Computed values

r2SCAN+rVV10 gives initially bare monoclinic WO3(001), after replacing 3.7 O per nm² by 2 F each (1.08 nm² cell) (remark: a rebuilt layer, which a real surface needn't reach) a mean Bader charge before the modification (surface W bonded to 1 F of the added atoms) of 3.13 e, a mean Bader charge after the modification (surface W bonded to 1 F of the added atoms) of 3.21 e, a mean length of the intact back bonds to O before the modification (surface W bonded to 1 F of the added atoms) of 1.923 Å and a mean length of the intact back bonds to O after the modification (surface W bonded to 1 F of the added atoms) of 1.908 Å.
DFT-r2SCAN predicts that N at an interstitial site in HZO (Pc) (total spin moment of 1 μB in the +4 charge state and 0 μB in the +3 charge state, with a metastable structure in the +3 charge state) (remark: one charge is never the lowest (negative U); one charge would lose its carrier to a band; the host itself traps this carrier about as well; this method missed its lab check) has a transition level above valence band (+4/+3) of -0.18 eV and a transition level below conduction band (+4/+3) of 4.65 eV.
DFT-HSE06 gives a Mn substitutional on B in zincblende boron nitride (total spin moment of 3 μB in the +1 charge state and 4 μB in the 0 charge state, with a metastable structure in the +1 charge state) (remark: such energies were too low in their lab check) a vertical emission energy if radiative (electron capture at charge +1) of 3.63 eV, a vertical photoionization energy (electron release from charge 0) of 4.77 eV, a vertical emission energy if radiative (hole capture at charge 0) of 1.02 eV and a vertical photoionization energy (hole release from charge +1) of 2.16 eV.
r2SCAN+rVV10 predicts that the band of the antisymmetric C-H stretch of CH3 bonded to Si (10 modes per cell) at the reacting site after the step O-H* + SiMe3(NMe2) → O-SiMe3* + HNMe2 on (101)-oriented α-cristobalite SiO₂ with 2.4 O–TMS and 2.4 OH surface groups per 100 Å² (slab model with a cell area of 1.6 nm²) (remark: such values missed their lab check in r2SCAN+rVV10; one of several forms of this termination; the product may have lower forms) has a harmonic wavenumber (intensity-weighted mean) of 3105 cm-1, an anharmonic wavenumber (Morse estimate) of 2979 cm-1 and a harmonic wavenumber with D in place of H of 2295 cm-1.
DFT-r2SCAN gives a Ga atom (bonded to 4 O; to 5 O without the defect; 3.67 Å from the defect) at an O vacancy (charge 0; the missing O was bonded to 4 Ga; nearest metals Ga at 2.0 Å, Ga at 2.1 Å, Ga at 2.3 Å, Ga at 2.3 Å and Ga at 3.1 Å) in amorphous Ga₂O₃ (remark: not checked against measurements; a learned potential made the glass; with the core hole its sign may differ) an initial-state Ga 1s binding-energy shift (relative to its element's mean in the defect-free film) of -0.07 eV and an initial-state Ga 1s binding-energy shift (relative to the same atom without the defect) of 0.29 eV.
HSE06 ΔSCF gives a Si atom (bonded to 4 C at 1.87 to 1.95 Å; 3.0 Å from the defect's centre; 3.8 Å into the 4H-SiC from the interface) at a Si vacancy (charge -1; spin moment 1 μB; 2.2 Å into the 4H-SiC from the interface) in a stack of SiO₂/4H-SiC(112̄0) stack (remark: atoms' shifts narrowly missed their lab check; one small model of the interface; the mean of any spin-split line; includes a wider rearrangement of the stack; atoms move off their sites; the frozen core made Si's shifts 12% too large in test molecules) a core-level Si 2p binding-energy shift (relative to the mean line inside the 4H-SiC without the defect) of -0.34 eV.
r2SCAN+rVV10 gives the band of the Si-H stretch of SiH bonded to three Si (one mode per cell) at the reacting site after the step SnH4(g) → SnH3* + H* (at neighbouring atoms of two dimers in one row (bare Si and bare Ge)) on clean, 2×1-reconstructed (001) face of silicon (slab model with a cell area of 2.4 nm²) (remark: not checked against measurements; the product may have lower forms) an infrared intensity (per cell, field normal to the surface) of 10 km/mol.
DFT-r2SCAN gives vacancy-mediated migration of Ir in palladium silicide (P6̄2m) (replacing palladium, with a palladium-site vacancy as its partner) (remark: this method missed its lab check) an activation energy of diffusion at a fixed vacancy concentration of 1.31 eV.
DFT-r2SCAN gives interstitial O atom in the vicinity of the a-ZrO₂/a-SiO₂ interface (depth of 0.6 Å in amorphous ZrO₂ from interface 1, 2 O neighbor(s) in charge state +2, 2 Si and 1 Zr neighbor(s) in charge state -2) (remark: one site in one model; the defect moves or rebonds away from this site; its depth differs with its charge; the same calculation in HSE06 missed its lab check) an effective correlation energy U (charge +1) of 1.48 eV.
HISS predicts that an O dangling bond (backed by one Si) with added H near the interface of SiO2 on Si(111) (model 2) (a-SiO₂ side of interface 2, d = 0.7 Å) (remark: one site in one model; shallow levels aren't counted; a lower structure may be missing) has a stable charge across the gap of Si of 0.00 e.
PBEsol on r2SCAN+rVV10 geometries gives a zero-bias junction of w-ZnO(0001) with Ta-terminated TaC(111) on both sides (single-domain film of 8 cation layers, rocksalt TaC strained to the film lattice) (remark: not checked against measurements; an interface reacted; sensitive to the k-mesh; carriers spilled into the film in r2SCAN+rVV10, so barriers and fields reflect a pinned band edge, not the interface) an out-of-plane electric field in the film (negative if it opposes the polarization) of 4.1 MV/cm.
r2SCAN on HSE06 geometries gives a Sc substitutional on Si in sinoite (disilicon dinitride oxide) (charge +1, spin 1, about C1 symmetry, nucleus: O with 2 Si at 1.61 to 1.64 Å, 2.64 Å from the atom with the most spin) (remark: in a test radical the isotropic part was over 25% off the all-electron value) an isotropic ¹⁷O hyperfine coupling a of -6.13 MHz and an axial ¹⁷O hyperfine coupling b (A∥ = a + 2b) of -2.63 MHz.
DFT-r2SCAN gives Ge solute at the fcc Ir Σ5 (001) twist grain boundary (area per solute atom of 0.74 nm²) (remark: only its sign was checked against measurements) a Rice-Wang change in the work of separation per solute atom (negative if embrittling) (solute left where the cleavage finds it) of -1.24 eV and a change in the work of separation per area (solute left where the cleavage finds it) of -0.27 J/m².
HISS gives Ga vacancy point defect near the junction of GaN(0001) and Al₀.₅Ga₀.₅N lattice-coherent with it in the plane (Al₀.₅Ga₀.₅N side of interface 2, which is the N-polar (0001̄) face of GaN, 6.0 Å in, 4 N nearest neighbours) (remark: one site in one model; the defect moves or rebonds away from this site; not converged with the cell's size; the same calculation in HSE06 missed its lab check) a transition level above valence band of GaN (+4/+3) of 0.26 eV.
harmonic transition-state theory on r2SCAN+rVV10//rev-vdW-DF2 predicts that the reaction SiH3OC(CH3)(CHC(CH3)(O))* → acac* + SiH3* on Ni/Si-terminated NiSi(010) (axes b < a < c) (acac: acetylacetonate) (remark: the same calculation in rev-vdW-DF2 missed its lab check on barriers) has a log10 of the reaction probability per collision from the gas (300 °C) of 0.0.
DFT-HSE06 predicts that an N vacancy near the interface of Si2N2O on Si(001) (1.4 Å into the amorphous Si2N2O from interface 1, at a site bonded to 3 Si, Fermi level at the VBM of Si, against N2 molecules) (remark: one site in one model; not checked against measurements) has a formation energy (charge +1) of 1.71 eV and a formation energy (charge 0) of 3.48 eV.
HSE06 on r2SCAN geometries predicts that 1.3×10²¹ cm⁻³ Se-doped SiC (polytype 4H, P63mc, C-site dopant fraction 2.78%) (neutral dopants in a periodic supercell, hexagonal site with 4 Si neighbours, lattice fixed at the undoped host's r2SCAN values, site symmetry m, without spin-orbit coupling) (remark: not checked against measurements; another form is close in energy, and other methods may prefer it; the conduction band edge is ill-defined) has a shift on doping of the lowest level into which the conduction band edge splits of -0.972 eV, a spectral weight of the lowest level into which the conduction band edge splits of 28 %, a shift on doping of the second-lowest level into which the conduction band edge splits of -0.074 eV, a spectral weight of the second-lowest level into which the conduction band edge splits of 49 %, a shift on doping of the third-lowest level into which the conduction band edge splits of 0.420 eV and a spectral weight of the third-lowest level into which the conduction band edge splits of 17 %.
r2SCAN+rVV10 gives the reaction O-Ti(NEtMe)3* + H2O → O-Ti(NEtMe)2(OH)* + HNEtMe (co-reactant's ligand exchange; following O-H* + Ti(NEtMe)4 → O-Ti(NEtMe)3* + HNEtMe; the grafted Ti is bonded to one O of the surface) on anatase TiO₂(001) with a terminal hydroxyl coverage of 4.7 OH/nm² (1.28 nm² simulation cell) (remark: not checked against measurements; the starting surface has a lower form) an adsorption energy before reaction (negative if bound) of -0.43 eV, a reaction energy (from the separated reactants to the separated products) of -0.51 eV, a reaction energy (from the separated reactants to the adsorbed products, before desorption) of -0.97 eV and a desorption energy of the gaseous product of 0.46 eV.
LC-ωPBE-D3(BJ)/SMD//B3LYP-D4 with no outer waters and a literature proton hydration energy predicts that the formation of [Ti(C₆H₆O₇)(OH)(H₂O)₂]⁺(aq) from [Ti(C₆H₇O₇)(OH)(H₂O)₃]²⁺(aq) with release of H⁺ and H₂O into solution (ligand, in any protonation state: citrate) (remark: the same calculation in ωB97M-V/SMD missed its lab check; the method's mean absolute error on like measurements is 4.1 log units) has a pKa at 25 °C of -8.4.
r2SCAN+rVV10 gives a w-AlN(0001) capacitor (W(110) electrodes, shorted, V = 0) (8 cation planes thick, bcc W strained to fit the film, abrupt single-domain model, polarized from bottom to top, with one N vacancy in the layer of cation plane 3 from the bottom, one per 42 Å², neutral cell, planes counted from the interface that the polarization points away from) (remark: not checked against measurements) a mean cation Bader charge in cation plane 1 of 2.39 e, a mean cation Bader charge in cation plane 2 of 2.36 e, a mean cation Bader charge in cation plane 3 of 2.09 e, a mean cation Bader charge in cation plane 4 of 2.39 e, a mean cation Bader charge in cation plane 5 of 2.39 e and a mean cation Bader charge in cation plane 6 of 2.39 e.
DFT-r2SCAN gives a Ni substitutional on Al in Al1 Ir1 (Pm3̄m) (remark: not checked against measurements; the ideal crystal is unstable in this method; may not be converged with the cell's size) a solution energy (against bulk Ni and bulk Al) of 1.63 eV.
DFT-PBEsol predicts that C diffusion along the coincidence interface of Cu(111) with Ti(0001) (matched at 4:3 surface cells, rotated by 30°, Ti strained by -0.6% and -0.6%) (remark: the same calculation in r2SCAN missed its lab check; an idealized interface; the defect probably lies lower away from the interface) has an energy of the interstitial C above the most stable state of C there of 0.00 eV.
harmonic transition-state theory on RPBE//rev-vdW-DF2 predicts that the reaction Co(EtCp)2* → Co(EtCp)* + (EtCp)* on Si-terminated CoSi2(111) precovered with 2.7 N(CH3)2 per nm² (periodic surface cell of 1.49 square nanometres) (remark: may be too fast, as any rise to the separated fragments isn't counted) has a log10 of the reaction probability per collision from the gas (300 °C, if the layer doesn't block it) of -38.3.
PBEsol on r2SCAN geometries predicts that an extra Y atom in hydrogenated amorphous silicon carbide (SiC:H) with 42% H (Fermi level at mid-gap) (remark: not checked against measurements; the glass is a bond-switching model) has a most stable charge state of 1 e.
HSE06 ΔSCF on r2SCAN geometries predicts that an O atom (of a hydroxyl; neighbours In at 2.15 Å (which has 6 O), In at 2.25 Å (6 O), In at 2.27 Å (6 O); H at 0.992 Å; 0.99 Å from the defect) at interstitial H (charge +1; as a hydroxyl; nearest metals In at 2.6 Å, In at 2.6 Å, In at 2.6 Å, In at 2.7 Å and In at 2.8 Å) in amorphous In₂O₃ (remark: a learned potential made the glass; without the cell's charged background, about 0.2 eV higher per unit of positive charge) has a core-level O 1s binding-energy shift (relative to its element's mean in the defect-free film) of 1.91 eV.
HSE06 on r2SCAN geometries gives an O atom (bonded to 1 Ga and 3 Zn at 1.84 to 2.18 Å) in non-crystalline Ga-Zn oxide of metal composition Ga:Zn = 2:1 (melt-quench model no. 6, without defects) (remark: such values missed their lab check; a learned potential made the glass) a quadrupole coupling C_Q of ¹⁷O of -2.56 MHz.
ωB97M-V/SMD//B3LYP-D4 predicts that the intermediate in the aqueous cleavage of the Ge-Ge bond of GeH(GeH3)2-GeH3 (a cluster model of germanium) by NH2O⁻ (3 further explicit waters, etchant at 1 mol/L, direct path with no adduct; at this point: with the bond broken and a new group on the center) has an intrinsic atomic orbital charge on the central Ge of 0.55 e, an intrinsic atomic orbital charge on the leaving Ge of -0.41 e and a Ge-O Wiberg bond order (new bond) of 0.67.
RPBE on rescaled rev-vdW-DF2 geometries gives subsurface interstitial B under the Rh(100) surface (1.7 B atoms/nm², most stable site up to 2.15 Å deep) (remark: the same calculation in rev-vdW-DF2 missed its lab check on pure metals) an absorption energy (B taken from gaseous BH3 minus 3/2 H2, negative if exothermic) of -1.16 eV and an energy relative to B on the surface of 0.95 eV.
HISS gives P on Ga's site in zinc-blende GaP (F-43m) (net spin 0 μB at charge 0 and 1 μB at charge -1) (remark: this method missed its lab check) a transition level above valence band (0/-1) of 2.26 eV and a transition level below conduction band (0/-1) of 0.28 eV.
harmonic transition-state theory on optB88-vdW//rev-vdW-DF2 gives the reaction Mo(CH2CHCH2)Cp(CO)* → MoCp(CO)* + CH2CHCH2* on Mo(321) (remark: the same calculation in rev-vdW-DF2 missed its lab check on barriers; an adsorbate's ring lies on the surface, and has nearly left its metal) a log10 of the forward rate constant in s⁻¹ (200 °C) of 8.8, a log10 of the forward rate constant in s⁻¹ (300 °C) of 9.6 and a log10 of the forward rate constant in s⁻¹ (400 °C) of 10.2.
DD-RSH-CAM predicts that a Ba substitutional on Al in Al3 As4 In1 (P4̄3m) (ordered phase of the alloy) (remark: a charge may not be stable; this method missed its lab check) has a transition level above valence band (+2/+1) of 0.03 eV and a transition level below conduction band (+2/+1) of 2.23 eV.
DFT-r2SCAN predicts that iridium monosilicide (Pnma) (MnP-type phase, cell edges b < a < c, stretched along [010] with zero transverse and shear stresses) (remark: not checked against measurements; in r2SCAN an instability sets in before the peak) has an engineering tensile strain at the peak stress of 26.1 %.